First-principles data

pair of neutral Si and Sb atoms in vacuum, lowest potential curve found, separated-atom asymptote set to zero | scalar-relativistic MP2 (remark: not checked against measurements) | two-body interaction energy at 1.3 Å separation 34.00 eV | two-body interaction energy at 1.4 Å separation 22.26 eV | two-body interaction energy at 1.5 Å separation 13.94 eV | two-body interaction energy at 1.6 Å separation 8.068 eV | two-body interaction energy at 1.8 Å separation 1.202 eV | two-body interaction energy at 2 Å separation -1.487 eV
Ru(0001), with a quarter layer of O in hcp hollows (2×2), etch step *Ru + *OH + HF(g) → *Ru-F + H2O(g) (HF turning OH into H2O; once the site has reacted with 1 HF), surface unit cell of 1.01 nm² | RPBE//r²SCAN+rVV10 (remark: not checked against measurements; a better way to the gas may need less) | reaction energy of the product desorption step 0.75 eV
the gas-phase ion-pair formation e⁻ + AlMeCl2 → AlCl2⁻ + CH3⁺ + e⁻ | PBE0-D3(BJ)//ωB97X-D3(BJ) (remark: not checked against measurements) | thermodynamic threshold energy at 0 K 11.20 eV
gaseous AsF3⁻, doublet, anion of: arsenic trifluoride | ωB97X-D3(BJ) | zero-point vibrational energy 0.129 eV
N on O's site in amorphous In-Zn oxide (In:Zn = 2:1), mean over sites | DD-PBE0 (remark: a learned potential made the glass; not checked against measurements, and a related check on crystals missed; the sites that gave a value needn't be typical) | ΔE for filling V_O with ½N2 (q = 0 → -1, EF = E_CBM, negative if favorable) 1.03 eV
Si, interstitial Na atom, in the lowest-energy configuration along its migration path | HSE06 hybrid DFT (remark: the same calculation in r2SCAN missed its lab check) | one third of the trace of the isotropic elastic dipole tensor, Tr(P)/3, in the +1 charge state with the Fermi energy at the valence-band edge (positive if the defect expands the lattice) 8.9 eV
pair of neutral Ga and I atoms in vacuum, lowest state identified, atoms colliding head-on, vs. initial relative kinetic energy | scalar-relativistic r²SCAN (remark: not checked against measurements) | closest-approach distance at 1000 eV 0.652 angstrom | closest-approach distance at 3000 eV 0.464 angstrom
MoO(OH)F2(a) → MoOF2(a) + OH(a) on the molybdenum (110) surface | RPBE//rev-vdW-DF2 (remark: this method puts whole depositions too far uphill) | energy of reaction with all species adsorbed separately -0.24 eV
amorphous SiO2 with 4.1 Si-CH3 per nm², C atom (in C6H10; bonded to 2 C, and to Si of the surface) of reacted 3-hexyne (turned into C7H13 (with CH3 from the slab, on Si)), coverage 0.69 per nm² | PBEsol ΔSCF on r²SCAN+rVV10 geometries (remark: not checked against measurements; one small patch, and a learned potential made the glass; other products may be lower) | core-level C 1s binding-energy shift (relative to C bonded to 2 C in gaseous hexyne) -1.22 eV
aqueous conversion of [In(C3H4N2)2(H2O)4]³⁺ (octahedral, singlet, ligand bound by 2 ring N, protonated at ring N ×2) to [In(C3H4N2)2(H2O)5]³⁺ (pentagonal bipyramidal, singlet, ligand bound by 2 ring N, protonated at ring N ×2), balanced by liquid water; ligand, in any protonation state: pyrazole | r²SCAN-D4/SMD//B3LYP-D4 with no outer waters (remark: not checked against measurements) | standard Gibbs free energy change at 25 °C 11.3 kJ/mol
planar-constrained hexagonal h-GaN with 8.33% of the cations replaced by La, in-plane cell vectors of the wurtzite phase's (0001) plane scaled by -3% biaxial strain, one special quasi-random Ga44La4N48 cell | DFT (PBEsol) (remark: not checked against measurements) | lattice parameter a 3.155 angstrom | unit-cell edge c 6.034 angstrom
amorphous InGaZnO4, O atom (bonded to 1 In and 2 Ga; 3.26 Å from the defect) at an O vacancy holding one H (charge +1; as H on metal; the missing O was bonded to 2 In and 2 Zn; nearest metals Zn at 1.9 Å, In at 2.0 Å, In at 2.4 Å, Zn at 2.5 Å and Zn at 3.8 Å) | r2SCAN meta-GGA (remark: such values missed their lab check; a learned potential made the glass) | ¹⁷O NMR quadrupolar coupling parameter C_Q 4.75 MHz | electric-field-gradient (EFG) asymmetry η 0.34